Simulation summary

Task: estimate the HSE06 ΔSCF on r2SCAN geometries result for an O atom (neighbours Ga at 2.00 Å (which has 4 O), Ga at 2.07 Å (5 O), Zn at 2.14 Å (4 O), In at 2.16 Å (5 O); 2.42 Å from the defect) at an O vacancy holding one H (charge +1; as H on metal; the missing O was bonded to 3 In and 1 Ga; nearest metals Ga at 1.9 Å, In at 2.2 Å, In at 2.3 Å, In at 2.7 Å and Zn at 3.0 Å) in amorphous In-Ga-Zn-O (In:Ga:Zn = 3:1:2) (remark: not checked against measurements; a learned potential made the glass; without the cell's charged background, about 0.2 eV higher per unit of positive charge).
Answer: O 1s BE shift vs. mean O BE of the defect-free film 0.17 eV

Task: estimate the optB88-vdW//rev-vdW-DF2 result for the reaction SiCl3I* → SiCl2I* + Cl* on Ni/Si-terminated NiSi(010) (axes b < a < c) (remark: not checked against measurements).
Answer: Δ_rE for separately adsorbed species -1.30 eV

Task: estimate the result of a mean-field microkinetic model on RPBE//rev-vdW-DF2 (worse than guessing on published processes) for thermal ALD of CuAl2 on Al/Cu-terminated θ-CuAl2(101) from [Cu(iPr-amd)]2, then Al(CH3)3, then H2 (doses: 10 Pa for 2 s then 100 Pa for 10 s then 100 Pa for 10 s, with 5 s purges, iPr-amd: N,N'-diisopropylacetamidinate) (remark: this model missed its lab check; growth from the precursor alone may be false; the precursor already loosens a ligand as it lands; the model has no sink for the precursor's carbon, so any that stays limits growth; saturation is unsure, as dense layers rebuild the surface; no growth of CuAl2, with solid C favoured; that may be false, as this functional puts deposition too far uphill; not yet steady).
Answer: net Al growth per cycle at 100 °C 0.00 atoms/nm² and net Cu growth per cycle at 100 °C 0.0073 atoms/nm²

Task: estimate the RPBE result for a dangling bond of Ge3≡Ge• type near the Ge(001)/Al2O3 interface (0.7 Å into the Ge from interface 1, the upper (001) face of Ge against Al2O3, total charge 0, reaction: among the atoms of Ge-H + HF, a step that breaks Ge-F, Ge-H, Ge-O, Al-O, O-Al and O-H and forms Ge-O, Ge-O, Ge-F, Al-O, Al-O, Al-F and H-H) (remark: one path at one site in one model; a more direct path may be much lower; an end point may not be fully relaxed; may include a change elsewhere in the stack; more than one step, with one saddle converged; not checked against measurements).
Answer: E_TS − E_FS 0.99 eV

Task: estimate the r2SCAN ΔSCF on r2SCAN+rVV10 geometries result for an O atom (bonded to H and C, and to La of the surface; accepting 2 H bonds from O, donating an H bond to O) of intact adsorbed iPrOH on hydroxylated (0001) surface of hexagonal La2O3 with 10.0 OH groups per nm² (θ = 0.83 nm⁻²) (remark: its lab check passed, but had no case like this; one of several forms of this termination; the surface is metastable, as it has a lower form; a little less sure, as it converged slowly).
Answer: E_B(O 1s) (adsorbate-free surface E_vac = 0, calibrated to one experimental line) 535.82 eV

Q: What does HSE06 hybrid DFT give for a Nb dopant on an Al site (Nb_Al) in ordered Ga0.875Al0.125As (space group F-43m) (ordered alloy)?
A: The most positive stable charge is 1 e and the q_min (lowest stable charge state) is 0.00 e.

Task: estimate the r2SCAN+rVV10 result for the reaction O-TiCl3* + H2O → O-TiCl2(OH)* + HCl (co-reactant's ligand exchange; following O-H* + TiCl4 → O-TiCl3* + HCl; the grafted Ti is bonded to one O and one OH of the surface) on a-HfO2 at a surface coverage of 6.7 OH/nm² (simulation box cross-sectional area: 1.19 nm2) (remark: one patch of a glass that a learned potential made).
Answer: zero-point correction to the barrier height measured from the adsorbed reactants 0.00 eV, ΔZPE (separated reactants → transition state) 0.08 eV, ZPE correction to the pre-reaction adsorption energy 0.08 eV and vibrational zero-point energy of the separated products relative to the separated reactants -0.05 eV

Task: estimate the r2SCAN-D4//ωB97X-D3(BJ) result for the gas-phase ligand exchange Ru(Me-amd)2(CO)2 + BCl3 → Ru(Me-amd)Cl(CO)2 + BCl2N(C(CH3)(NCH3))(CH3) (Me-amd: N,N'-dimethylacetamidinate) (remark: not checked against measurements).
Answer: 298 K enthalpy of the transition structure for elementary step 1 of 2 on the singlet PES relative to infinitely separated reactants -55.8 kJ/mol

Task: estimate the r2SCAN with HSE06 band edges result for an interstitial K atom (K_i) in ordered Hf0.5Zr0.5O2 (space group P2_1) (ordered compound, μ_i set to the pure elements) (remark: a lower state may be missing; not checked against measurements).
Answer: E_form (E_F at midgap) 5.49 eV and ground-state defect charge for E_F − E_V = E_g/2 1 e

Q: What does HSEsol give for a pair made of a Ca dopant on a La site and a Hf dopant on an Al site (Ca_La–Hf_Al) in rhombohedral LaAlO3 (space group R-3c) (lowest-energy configuration for each charge state) (remark: rough, as the host's stress is far from linear; depends on the cell's size; not checked against measurements)?
A: The relaxation volume in charge state 0 is 12.7 Å³, the strain derivative of the formation energy in charge state 0 under tensile biaxial strain in the (001) plane is -51 meV/%, the strain derivative of the defect formation energy for uniaxial stress along [100] (tensile strain positive), charge state 0, minimum over defect orientations is -34 meV/% and the rate of change of the formation energy with uniaxial-stress tensile strain along [100], q = 0, highest value over orientations is 23 meV/%.

Q: What does DFT (PBEsol) give for the band of the rock of CH3 bonded to C (mixed with the twist of CH2 bonded to C and three Mo; the lower in wavenumber of 2 such; one mode per cell) at the reacting site before the step Et* + H* → C2H6 (earlier: C2H6 dissociates at a bond to H) on bare molybdenum (110) substrate (computational cell 1.1 nm² in area) (remark: not checked against measurements)?
A: The IR band intensity per simulation cell (electric field along the surface normal) is 0.0 km/mol.

Q: What does r2SCAN meta-GGA give for the recoil ejection of O from the surface of fluorinated bixbyite In2O3(111), with 10.1 F per nm² (O sitting 2.36 Å below the top atom, 4-fold coordinated to substrate In, kicked straight out along the normal, lateral cell area 1.78 nm², 0 K) (remark: on a coarse k-mesh that may miss the band edges)?
A: The calculated pre-recoil slab bandgap is 1.49 eV.

Task: estimate the r2SCAN + Landauer transport result for Ni solute at the Σ13(510)[001] symmetric tilt grain boundary of fcc Cu (substitutional (Cu replaced), solute loading 1.02 atoms per nm²) (remark: this method missed its lab check on pure metals' clean boundaries; the solute hardly binds there; the solute's site lies off the boundary plane; may not be converged).
Answer: additional specific resistance due to the solute 0.018 fΩ m², area-specific resistance 0.130 fΩ m², mean reflection coefficient for electrons 12.8 % and G/A (Landauer) 0.9846 ×10¹⁵ S/m²

Q: What does r2SCAN+rVV10 on rev-vdW-DF2 geometries give for an ordered monolayer of the carboxylic acid C9H18O2 (R-COOH → RCOO* + H*, R = octyl, H* on a surface anion) on unmodified AlN (10-10) surface (molecular coverage 3.24 nm⁻², 1 per periodic cell) (remark: not checked against measurements)?
A: The ΔE_rxn per molecule (vs uncoated surface + gas, negative if favourable) is -5.40 eV.

Q: What does HSE06 on r2SCAN geometries give for an O atom (bonded to 1 In and 2 Ga; 2.52 Å from the defect) at an O vacancy holding one H (charge -1; as H on metal; the missing O was bonded to 1 In and 2 Ga; nearest metals In at 1.7 Å, Ga at 1.9 Å, Ga at 1.9 Å, Ga at 3.2 Å and Ga at 3.6 Å) in amorphous In-Ga-Zn-O (In:Ga:Zn = 1:4:1) (remark: such values missed their lab check; a learned potential made the glass; metals trap two of the electrons, and in HSE06 such forms are almost never as stable as charge +1; the sign means little, as η is near 1)?
A: The NQCC C_Q for ¹⁷O is -4.42 MHz.

Q: What does LAK with a full core hole on r2SCAN geometries give for an O atom (neighbours Ga at 1.88 Å (which has 5 O), Zn at 2.04 Å (4 O), In at 2.18 Å (4 O), In at 2.25 Å (6 O); 2.43 Å from the defect) at an O vacancy (charge +2; the missing O was bonded to 2 In and 1 Zn; nearest metals In at 1.7 Å, In at 2.4 Å, Zn at 2.8 Å, Ga at 3.1 Å and Zn at 3.5 Å) in amorphous In-Ga-Zn-O (In:Ga:Zn = 2:1:2) (remark: such values missed their lab check; a learned potential made the glass)?
A: The O K-edge XANES onset shift (same atom, with defect minus without) is -0.32 eV and the O K-edge XANES centroid shift (same atom, with defect minus without) is -0.28 eV.